Simulation summary

Crystal; Symmetry; Functional; Remark; Top optical phonon [cm-1]
S₂SnZn; Cm; rVV10; "doubtful: it relaxed to a cell whose proportions differ from the given one's by over 8%; without LO-TO splitting"; 290
SrNiO₃ (strontium nickelate); P6₃mc; DFT (PBEsol); without LO-TO splitting; 668
GaYb; Pm3̄m; PET-OMat-S (machine-learned potential); without LO-TO splitting; 130
Co₃IrRu; Imm2; SevenNet-0 (machine-learned potential); without LO-TO splitting; 232
AgAuIn; P4/nmm; MACE-MPA-0 (machine-learned potential); without LO-TO splitting; 129
Mn₈Si; I4/mmm; SevenNet-l3i5 (machine-learned potential); without LO-TO splitting; 324
GeNSc₂; P6₃/mmc; DFT (PBEsol); without LO-TO splitting; 488
Pt3Ag7; Pmm2; DFT (PBEsol); without LO-TO splitting; 187
NiAlP; F-43m; DFT (PBEsol); without LO-TO splitting; 320
GePtSi₂Zr₂; Pmn2₁; PET-OMat-S (machine-learned potential); without LO-TO splitting; 340
Co₂Sc₇Se₂; Imm2; MACE-MPA-0 (machine-learned potential); without LO-TO splitting; 235
BaCoO₈Te₂; C2/m; DFT (PBEsol); without LO-TO splitting; 773